First-principles data

At the r2SCAN meta-GGA level, an As-on-C substitution in Al₂CS in R3m (ε_biaxial = -2%, strain plane (0001) in the ordered-cell basis, doping level 1/7) (remark: doubtful: it includes the strain energy of another functional's geometry) shows a substitutional energy of 0.57 eV.